crystal & case & functional & remark & result \\
\hline
Mo on the Si site at the (110) twin boundary in MnP-type NiSi & one solute per 0.68 nm² of boundary area & RPBE & not checked against measurements; the fracture surfaces are metastable & Rice-Wang change in the work of separation per solute atom (negative if embrittling) (solute at its most stable site on either fracture surface) -0.22 eV \\
NiAl (CsCl prototype), Σ3 (112)[1-10] symmetric tilt grain boundary, W on Ni site & one solute per 0.80 nm² of boundary area & RPBE & not checked against measurements & Rice-Wang change in the work of separation per solute atom (negative if embrittling) (solute at its most stable site on either fracture surface) 0.17 eV \\
IrAl (CsCl prototype), Σ3 (111)[1-10] symmetric tilt grain boundary, Cu on Ir site & one solute per 0.62 nm² of boundary area & DFT-r2SCAN & not checked against measurements; the fracture surfaces are metastable; the host has moments that may be an artifact & Rice-Wang change in the work of separation per solute atom (negative if embrittling) (solute at its most stable site on either fracture surface) -1.44 eV; change in the work of separation per area (solute at its most stable site on either fracture surface) -0.37 J/m²; free-surface segregation energy from a substitutional site in bulk IrAl (negative if bound) (solute at its most stable site on either fracture surface) -1.96 eV \\
Ta segregant at the Σ3 (112)[1-10] STGB in bcc Mo & one solute per 0.73 nm² of boundary area & DFT-r2SCAN & only its sign was checked against measurements & Rice-Wang change in the work of separation per solute atom (negative if embrittling) (solute left where the cleavage finds it) 0.21 eV; change in the work of separation per area (solute left where the cleavage finds it) 0.05 J/m² \\
magnesium at the Σ3 (111)[1-10] symmetric tilt grain boundary in fcc copper & one solute per 0.66 nm² of boundary area & DFT-PBEsol & only its sign in r2SCAN was checked against measurements & Rice-Wang change in the work of separation per solute atom (negative if embrittling) (solute at its most stable site on either fracture surface) -0.63 eV \\
interstitial H at the metastable form of the coincidence interface of C54 TiSi2(001) with N-terminated TiN(111) & 1 solute atom/1.38 nm², supercell matching 7:19 surface cells, rotation θ = 4.2°, ε(TiN) = -3.1%, -3.6%, with a < b < c & DFT-r2SCAN & this method missed its lab check; an idealized interface, with no sites tried inside the TiN; the clean interface may be only metastable; the fracture surfaces are metastable; the host has moments that may be an artifact; the conductor would break within itself first & Rice-Wang change in the work of separation per solute atom (negative if embrittling) (solute on the TiN fracture surface) -1.38 eV; change in the work of separation per area (solute on the TiN fracture surface) -0.16 J/m² \\
H at the (11-24)[1-100] symmetric tilt grain boundary in hcp Ru & one solute atom per 0.65 nm² & DFT-PBEsol & only its sign in r2SCAN was checked against measurements & Rice-Wang change in the work of separation per solute atom (negative if embrittling) (solute at its most stable site on either fracture surface) -0.44 eV \\
palladium at the coincidence-lattice interface of copper (111) with the nitrogen-terminated (111) face of TiN & A = 0.66 nm² per solute, coincidence lattice of 4:3 surface meshes, azimuthal rotation 30°, TiN strained by -2.4% and -2.4% & DFT-r2SCAN & this method missed its lab check; an idealized interface, with no sites tried inside the TiN & Rice-Wang change in the work of separation per solute atom (negative if embrittling) (solute on the TiN fracture surface) 1.37 eV; change in the work of separation per area (solute on the TiN fracture surface) 0.33 J/m² \\
Ag at the Σ11 (113)[1-10] symmetric tilt grain boundary in fcc Ir & one solute atom per 0.86 nm² & DFT-r2SCAN & only its sign was checked against measurements & Rice-Wang change in the work of separation per solute atom (negative if embrittling) (solute left where the cleavage finds it) -1.35 eV; change in the work of separation per area (solute left where the cleavage finds it) -0.25 J/m² \\
nitrogen at the Σ3 (112)[1-10] symmetric tilt grain boundary in fcc rhodium & one solute per 0.71 nm² of boundary area & DFT-PBEsol & only its sign in r2SCAN was checked against measurements & Rice-Wang change in the work of separation per solute atom (negative if embrittling) (solute left where the cleavage finds it) -1.07 eV \\
interstitial N segregated to the (112)[1-10] STGB of C11b-structured MoSi2 & one solute per 0.82 nm² of boundary area & DFT-PBEsol & not checked against measurements & Rice-Wang change in the work of separation per solute atom (negative if embrittling) (solute at its most stable site on either fracture surface) -1.87 eV \\
interstitial N at the Σ11 (113)[1-10] symmetric tilt grain boundary in L12 Al3Sc & one solute atom per 1.11 nm² & DFT-r2SCAN & not checked against measurements & Rice-Wang change in the work of separation per solute atom (negative if embrittling) (solute left where the cleavage finds it) 0.01 eV; change in the work of separation per area (solute left where the cleavage finds it) 0.00 J/m²; free-surface segregation energy from an interstitial site in bulk Al3Sc (negative if bound) (solute left where the cleavage finds it) -0.68 eV \\